* ReHf [Pm3̄m, cubic]: the bands' velocities (r2SCAN, with PBEsol's spin-orbit correction) plasma energy ħω_p (r2SCAN) 7.41 eV
* W₇Ti [R3̄m, rhombohedral], (112̄6) slab: r2SCAN+rVV10 work function 4.13 eV
* Ga₂SiS [I4̄2d, tetragonal]: r2SCANh (remark: without LO-TO splitting) highest Γ-point phonon frequency 418 cm^-1
* InBiBa₂Se₅ [Cmc2₁, orthorhombic]: DFT-HSE06 calculated lowest direct bandgap 2.09 eV
* Fe9Ir3B4 [Pm]: DFT-r2SCAN net magnetic moment μ 1.52 Bohr magnetons per atom
* Sb2S3 [Pnma], (201) surface: r2SCAN+rVV10 surface energy γ 0.30 J/m2
* ZrRh2Au [Fm-3m]: DFT-r2SCAN v_F (rms) 3.18 10⁵ m/s, ω_p (E ∥ a) 4.20 eV, b-axis plasma frequency 4.20 eV, plasma energy along the c direction 4.20 eV
* AlHf₃N [Cmcm, orthorhombic], (011) slab: r2SCAN+rVV10 surface energy γ 2.38 J/m2
* Ru3Rh [P63/mmc]: DFT-r2SCAN formation energy per atom 0.01 eV per atom
* Hf₂Si [I4/mcm, tetragonal]: DFT-r2SCAN shear modulus 109 GPa, elastic modulus (E) 263 GPa
* Cu₃SbSe₄ [I4̄2m, tetragonal]: G0W0@r2SCAN hot-electron lifetime at 2 eV (G0W0) 6.8 fs, λ_IMFP of electrons at an energy of 2 eV (G0W0) 1.83 nm, λ_IMFP of electrons at an energy of 5 eV (G0W0) 1.2 nm, quasihole lifetime at 2 eV from one-shot GW 2.6 fs, hot-hole inelastic mean free path λ_h at 2 eV from one-shot GW 0.2 nm
* YRu3B2 [P6/mmm], (11-21) surface: DFT-r2SCAN surface energy γ 2.26 J/m2
* BaGeSi₃O₉ [P6̄c2, hexagonal]: DFT-r2SCAN static dielectric constant κ 7.9
* HgCdO2 [C2/m], (11-1) surface: DFT-r2SCAN surface energy γ 0.42 J/m2
* YPt2B2C [I4/mmm]: Ziman's formula (on r2SCAN's electron-phonon coupling, with PBEsol's spin-orbit correction) phonon-limited TCR at 300 K 0.398 % per K
* orthorhombic Pb₂Sb₂O₇ [Ima2, orthorhombic]: DFT-r2SCAN high-frequency dielectric constant ε_∞ (r2SCAN) 4.97
* Ta₄C₃ [C2/m, monoclinic]: DFT-r2SCAN D_calc 14.61 g/cc, decomposition energy (negative if stable) 22 meV per atom, E_coh per atom 8.46 eV per atom, DOS at E_F 0.35 per eV per atom
* OsAs₄ [C2/m, monoclinic]: Boltzmann equation in r2SCAN relative coherence contribution to the lattice thermal conductivity at 300 K (BTE, r2SCAN) 0.17 %, ratio of κ_L in the most conductive direction to that in the least conductive at 300 K (Boltzmann transport, r²SCAN) 1.44, lattice thermal conductivity along the least conductive direction at 300 K (BTE, r2SCAN) 21.59 W/(m·K), mean ratio of phonon line width to phonon frequency at 300 K (DFT-BTE, r2SCAN) 0.29 %, orientationally averaged κ_lat at 300 K from r2SCAN 26.4 W/(m·K)
* Cu2Co(AsO4)2 [P-1]: r2SCAN+U formation energy per atom -1.23 eV per atom
* AlWB [Cmcm, orthorhombic]: DFT-r2SCAN formation energy per atom -0.33 eV per atom
* ZrPbTl₂Se₄ [C2/c, monoclinic], (100) slab: DFT-r2SCAN (remark: may be polar) surface energy γ 0.58 J/m2
* CaAl2Si6O16 [P1]: DFT-r2SCAN net magnetic moment μ 0.00 Bohr magnetons per atom
* KBrO₃ [R3m, rhombohedral]: DFT-r2SCAN net magnetic moment μ 0.00 Bohr magnetons per atom
* PdRb₂P₂ [Cmcm, orthorhombic], (110) slab: DFT-r2SCAN surface energy γ 0.26 J/m2